Computed values

hexagonal TaN (P-6m2, No. 187), WC-type crystal, [10-10] tensile test, cell otherwise free to relax by RPBE -> true tensile stress at 1% strain 5.21 GPa, true tensile stress at 2.5% strain 12.9 GPa, true tensile stress at 5% strain 24.8 GPa, true tensile stress at 7.5% strain 35.0 GPa, true tensile stress at 10% strain 43.6 GPa, true tensile stress at 12.5% strain 50.4 GPa
hexagonal AlN (P63mc, No. 186), wurtzite-type, stretched along [10-11] with transverse and shear stresses relaxed to zero by DFT (PBEsol) -> true tensile stress at 1% strain 2.86 GPa, true tensile stress at 2.5% strain 7.16 GPa, true tensile stress at 5% strain 14.2 GPa, true tensile stress at 7.5% strain 21.0 GPa, true tensile stress at 10% strain 27.2 GPa, true tensile stress at 12.5% strain 32.7 GPa
hexagonal Ru (P63/mmc, No. 194), stretched along [2-1-10] with all other stress components relaxed to a constant 8 GPa hydrostatic pressure, stress and strain in excess of their hydrostatic values by r2SCAN meta-GGA -> true tensile stress at 13.8% strain 33.2 GPa, true tensile stress at 15% strain 31.3 GPa
cubic Ir (Fm-3m, No. 225), tensile loading in the [110] direction, uniaxial stress state by DFT (PBEsol) (remark: past the first instability in r2SCAN) -> true tensile stress at 8.8% strain 30.9 GPa, true tensile stress at 10% strain 31.5 GPa, true tensile stress at 11.2% strain 31.2 GPa, true tensile stress at 12.5% strain 29.8 GPa